| Formula | Case | Theory | Remark | 0 K thermochemical limit for the reaction [eV] |
|---|---|---|---|---|
| H⁻ formation from gaseous SnH3(OH) by electron-induced ion-pair dissociation, leaving SnH2(OH)⁺ | - | CCSD(T)//ωB97X-D3(BJ) | not checked against measurements | 9.92 |
| F⁻ formation from gaseous C2HF5 by electron-induced ion-pair dissociation, leaving CF3CHF⁺ | parent molecule: pentafluoroethane | CCSD(T)//ωB97X-D3(BJ) | not checked against measurements | 11.32 |
| gas-phase dissociative electron attachment e⁻ + SnMe2(NH2) → SnMe(NH2)⁻ + CH3 | - | ωB97M-V//ωB97X-D3(BJ) | not checked against measurements | 0.92 |
| TeF4 + F⁺ + 2e⁻ channel in the electron ionization of gas-phase TeF5 | - | CCSD(T)//ωB97X-D3(BJ) | not checked against measurements | 19.05 |
| the gas-phase dissociative electron attachment e⁻ + Y(OMe)2 → Y(OMe) + OCH3⁻ | - | B2GP-PLYP-D3(BJ)//ωB97X-D3(BJ) | not checked against measurements | 2.94 |
| gas-phase dissociative ionization e⁻ + nBuNH2 → CH3CH2CH2CHNH2 + H⁺ + 2 e⁻ | parent molecule: butylamine | CCSD(T)//ωB97X-D3(BJ) | - | 17.52 |
| gas-phase dissociative electron attachment e⁻ + Ti(OiPr)2 → Ti(OiPr) + OiPr⁻ | - | r2SCAN-D4//ωB97X-D3(BJ) | not checked against measurements; a ground state's spin is unsure | 3.23 |
| gas-phase dissociative electron attachment e⁻ + Si(NMe2)2(OH) → Si(NMe2)(OH) + NMe2⁻ | - | PBE0-D3(BJ)//ωB97X-D3(BJ) | not checked against measurements | 1.51 |
| neutral loss of CF3 on electron ionization of gaseous Zn(CF3)2 (products: Zn(CF3)⁺ + CF3 + 2 e⁻) | - | PBE0-D3(BJ)//ωB97X-D3(BJ) | not checked against measurements | 11.02 |
| gas-phase dissociative ionization e⁻ + InMe2I → InMe2 + I⁺ + 2 e⁻ | - | B2GP-PLYP-D3(BJ)//ωB97X-D3(BJ) | not checked against measurements | 13.50 |
| gas-phase dissociative ionization e⁻ + Te(NH2)(NEtMe) → Te(NEtMe) + NH2⁺ + 2 e⁻ | - | PBE0-D3(BJ)//ωB97X-D3(BJ) | not checked against measurements | 13.23 |
| gas-phase dissociative electron attachment e⁻ + TaF4(NHMe) → TaF4 + NHMe⁻ | - | PBE0-D3(BJ)//ωB97X-D3(BJ) | not checked against measurements | 3.64 |
| gas-phase ion-pair formation e⁻ + Mo(NCMe)2 → Mo(NCMe)⁻ + MeCN⁺ + e⁻ | NCMe: acetonitrile | PBE0-D3(BJ)//ωB97X-D3(BJ) | not checked against measurements; a ground state's spin is unsure | 11.36 |
| the gas-phase dissociative electron attachment e⁻ + SFBr → SF + Br⁻ | - | PBE0-D3(BJ)//ωB97X-D3(BJ) | not checked against measurements | -0.91 |
| O-atom loss on electron ionization of gaseous NiOCl (products: NiCl⁺ + O + 2 e⁻) | - | CCSD(T)//ωB97X-D3(BJ) | not checked against measurements; a large triples correction | 13.00 |
| the gas-phase dissociative ionization e⁻ + SnCl(OH) → SnCl⁺ + OH + 2 e⁻ | - | PBE0-D3(BJ)//ωB97X-D3(BJ) | not checked against measurements | 11.07 |
| gas-phase dissociative electron attachment e⁻ + InMeF(dmp) → InMeF⁻ + dmp | dmp: 3-dimethylaminopropyl | B2GP-PLYP-D3(BJ)//ωB97X-D3(BJ) | not checked against measurements | 1.48 |
| I⁻ formation from gaseous WOI by electron-induced ion-pair dissociation, leaving WO⁺ | - | r2SCAN-D4//ωB97X-D3(BJ) | not checked against measurements | 8.15 |
| gas-phase dissociative electron attachment e⁻ + HfCl3(NHMe) → HfCl2(NHMe)⁻ + Cl | - | B2GP-PLYP-D3(BJ)//ωB97X-D3(BJ) | not checked against measurements | 4.44 |
| gas-phase dissociative ionization e⁻ + ZnEt2(SMe2) → ZnEt2⁺ + Me2S + 2 e⁻ | - | r2SCAN-D4//ωB97X-D3(BJ) | not checked against measurements | 8.13 |
| electron-impact ion-pair formation from gas-phase SiF3(OCH2CF3) giving rearranged SiF2(OCH2CF3)⁺ and F⁻ | - | PBE0-D3(BJ)//ωB97X-D3(BJ) | not checked against measurements | 10.16 |
| electron-impact ion-pair formation from gas-phase SiH2(C2H4) giving rearranged SiH(C2H4)⁺ and H⁻ | - | CCSD(T)//ωB97X-D3(BJ) | not checked against measurements | 9.98 |
| neutral loss of SH on electron ionization of gaseous SiH3(SH) (products: SiH3⁺ + SH + 2 e⁻) | - | ωB97M-V//ωB97X-D3(BJ) | not checked against measurements | 11.74 |
| gas-phase dissociative ionization e⁻ + AlCl3(thf) → AlCl3⁺ + THF + 2 e⁻ | thf: tetrahydrofuran | PBE0-D3(BJ)//ωB97X-D3(BJ) | not checked against measurements | 12.75 |